compound & system & method & remark & result \\
\hline
buckled-dimer Si$_{0.5}$Ge$_{0.5}$(100)p(2×2) surface without adsorbates & surface Si atom (bonded to Si and 2 Ge, and to Cl of the adsorbate; 0.4 Å below the adsorbate-free surface's top heavy atom; one of 2 alike) beside reacted Cl2 (split into 2 × Cl (on Si)), at a coverage of 0.82/nm² & r2SCAN ΔSCF on r2SCAN+rVV10 geometries & one random arrangement of the alloy; other products may be lower & BE(Si 2p3/2) relative to E$_{vac}$ of the surface prior to adsorption (single-line experimental calibration) 104.75 eV; Si 2p3/2 relative binding energy (substrate line set to zero) 0.54 eV; Si 2p3/2 core-level shift excluding final-state screening, relative to the same line of the substrate 0.38 eV; final-state contribution to the Si 2p3/2 core-level shift relative to the substrate peak 0.16 eV \\
adsorbate-free β-Si$_3$N$_4$(0001) & surface Si atom (bonded to 3 N, and to O of the adsorbate; 0.2 Å below the adsorbate-free surface's top heavy atom; one of 2 alike) beside reacted H2O2 (split into 2 × OH (on Si)), at a coverage of 0.67/nm² & PBEsol ΔSCF on r2SCAN+rVV10 geometries & its lab check passed, but had no case like this; the surface is metastable, as it has a lower form; other products may be lower & BE(Si 2p3/2) relative to E$_{vac}$ of the surface prior to adsorption (single-line experimental calibration) 106.22 eV; Si 2p3/2 relative binding energy (substrate line set to zero) -0.51 eV \\
F-covered Si(100)-p(2×1) with all dimers doubly occupied (one F per dimer Si) & surface Si atom (bonded to 3 Si, and to C of the adsorbate; 1.4 Å below the adsorbate-free surface's top heavy atom) beside reacted AlEt3 (split into C4H10AlF (with F from the slab, on F) and C2H5 (on Si)), at a coverage of 0.85/nm² & PBEsol ΔSCF on r2SCAN+rVV10 geometries & its lab check passed, but had no case like this; other products may be lower & BE(Si 2p3/2) relative to E$_{vac}$ of the surface prior to adsorption (single-line experimental calibration) 105.68 eV; Si 2p3/2 relative binding energy (substrate line set to zero) 0.05 eV \\